Simulation summary

1. gaseous SiH2(OiPr), name: dihydrido(isopropoxo)silicon: ωB97M-V//ωB97X-D3(BJ) weight of Si-centered 3p orbitals in the vertical-ionization hole orbital 58 %, weight of O-centered 2p orbitals in the vertical-ionization hole orbital 14 %, weight of Si-centered 3s orbitals in the vertical-ionization hole orbital 13 %, weight of H-centered 1s orbitals in the vertical-ionization hole orbital 9 %, RMS radius of the orbital vacated by vertical ionization 1.7 Å
2. gaseous SiH(NMe2), name: (dimethylamido)hydridosilicon: ωB97M-V//ωB97X-D3(BJ) weight of Si-centered 3p orbitals in the vertical-ionization hole orbital 52 %, weight of Si-centered 3s orbitals in the vertical-ionization hole orbital 27 %, weight of H-centered 1s orbitals in the vertical-ionization hole orbital 14 %, RMS radius of the orbital vacated by vertical ionization 1.6 Å